Calculated properties

We ran HSE on a substitutional F impurity at the O site next to a substitutional N impurity at the O site in o-HfO2 in Pca21, #29 (charge -1, spin 1/2, on the O site with 3 Hf at a mean 2.10 Å and the O site with 4 Hf at a mean 2.18 Å, about C1 symmetry, nucleus: O with 4 Hf at 2.11 to 2.21 Å, 2.14 Å from the atom with the most spin) (remark: this charge is never the stable one; the electron may be partly the host's own) and found that its principal ¹⁷O hyperfine value (smallest in size) is -1.95 MHz, its principal ¹⁷O hyperfine value (middle in size) is -2.82 MHz, its principal ¹⁷O hyperfine value (largest in size) is -24.4 MHz and its core-polarization part of the isotropic ¹⁷O hyperfine coupling is 4.60 MHz.